| compound | system | method | remark | d_min(Si–Ti) [angstrom] | Si-Ti bond length (max) [angstrom] | minimum Si–Si bond length [angstrom] | d_max(Si–Si) [angstrom] | substrate–adsorbate bond distance d(Si–Sn) [angstrom] |
|---|---|---|---|---|---|---|---|---|
| TiSi2(001) (Strukturbericht C54, clean surface) | surface Si atom (bonded to 4 Ti and 2 Si, and to Sn of the adsorbate; level with the adsorbate-free surface's top heavy atom) beside intact adsorbed Sn(NMe2)4, 0.64 nm⁻² coverage | r²SCAN+rVV10 | the thin slab distorts; the surface is metastable, as it has a lower form; partly dissociated, with a bond stretched by over 18%; at best metastable, as a reacted form is lower | 2.55 | 2.94 | 2.60 | 2.62 | 2.79 |